| Compound | Symmetry | System | Functional | Remark | Result |
|---|---|---|---|---|---|
| orthorhombic HfTi$_3$O$_8$ | Cmmm | neutral V$_{O}$ (site 3 of 3), pure-element reservoirs, 24-atom supercell | MACE-MPA-0 (machine-learned potential) | - | formation energy 4.36 eV |
| Hg2ZnTeS2 | Imm2 | (100) surface, 8.6 Å film | r2SCAN | - | calculated band gap 1.48 eV |
| trigonal ScCu$_2$GaO$_4$ | P-3m1 | - | HSE06 | - | calculated smallest direct gap 3.657 eV |
| trigonal TiSn$_2$S$_3$Se$_3$ | P3m1 | Bi$_{Sn}$ (site 2 of 2), 1-in-8 replacement | SevenNet-0+D3(BJ) (machine-learned potential) | - | substitution energy 0.99 eV |
| B20 PtAl | P2$_1$3 | - | PBEsol | doubtful | density of states within about 0.2 eV of the Fermi level 0.166 states/eV per atom |
| monoclinic AlNbO$_4$ | - | (100) facet, slab thickness = 17.5 Å | PBE | - | surface energy 1.37 J/m2 |
| tetragonal CoF$_2$ | P4$_2$/mnm | neutral Li$_{i}$, -1.6% biaxial (001) strain, 24-atom supercell, F-rich conditions | PW91 | doubtful: it includes the strain energy of another functional's geometry | formation energy -1.30 eV |
| α-As$_2$Te$_3$ | C2/m | nanosheet, 2 ML | PBE+D3(BJ) | - | cleavage energy 0.60 J/m2 |
| Hf6ZrSnO16 | Amm2 | - | r2SCAN | - | mean distance from Sn to its 4 nearest neighbours 2.012 Å |
| pyrite-type NiS2 | Pa-3 | (001) surface, 11.0 Å film | PBEsol | - | work function 4.95 eV |
| monoclinic Hf$_2$TiVO$_8$ | P2/m | neutral vanadium on the Hf site, 24 atoms/cell | HSE06 | - | calculated gap between filled and empty levels 2.613 eV; net spin moment of the cell 3 μB; largest spin moment on one atom 1.034 μB |
| Al2PAs | P-4m2 | (100) surface, 6.0 Å film | PBE+D3 | - | electron affinity 5.09 eV |